Crystal	System	Theory	Remark	Result
pre-reaction complex of the gas-phase reaction MoOCl4 + SiH3OH → MoO(OSiH3)Cl3 + HCl	singlet; second reactant: a molecular model of a lone silanol, in its smallest model; surface modeled: silica	ωB97X-D3(BJ)	-	molar entropy at 298 K and 1 bar referenced to the isolated reactants -151.9 J/(mol K); Hirshfeld charge of the first reactant fragment -0.07 e
Si(110), with one H on each top Si atom	etch step Cl2(g) → Cl (on a further H) + Cl (on the site's own Si and its neighbour Si), with the surface's Si-Si (the named bond) and Si-H parted, which frees HCl (the first reaction of Cl2 near the Si-Si chain bond of (*Si)(*SiH)SiCl2; once the site has reacted with 1 HCl), 1.25 nm² cell	HSE06-D3(BJ)//r²SCAN+rVV10	not checked against measurements	E_ads of the reactant (negative if bound) -0.26 eV; energy of reaction (infinitely separated reactants to product) -0.74 eV